DFT results

DFT-LDA run on CsCr5S8 [C2/m], Cl substituting for S (site 1 of 4), 1 in 16 (remark: not the ground state) finished: net spin moment of the cell = 31 μB, largest spin moment on one atom = 3.398 μB